Simulation summary

amorphous In-Zn oxide (In:Zn = 5:1), In atom (with a share of the trapped electrons; neighbours O at 2.06, 2.08, 2.19 and 2.52 Å; nearest metal In at 2.77 Å; 2.0 Å from the defect) at an O vacancy holding one H (charge -1; as H on metal; the missing O was bonded to 4 In; nearest metals In at 1.9 Å, In at 2.0 Å, In at 2.3 Å, In at 2.9 Å and Zn at 3.7 Å) by r2SCAN ΔSCF (remark: not checked against measurements; a learned potential made the glass; it may ionize in a larger cell; metals trap two of the electrons, and in HSE06 such forms are almost never as stable as charge +1; without the cell's charged background, about 0.2 eV higher per unit of positive charge) → core-level In 3d binding-energy shift (relative to its element's mean in the defect-free film) -0.69 eV